{"compound": "monoclinic WAlO₄ (tungsten aluminum oxide)", "space_group": "C2/m, no. 12", "system": "(001) plane strained biaxially by +1%", "method": "PBEsol", "remark": "without LO-TO splitting", "highest Γ-point phonon frequency [cm-1]": 864}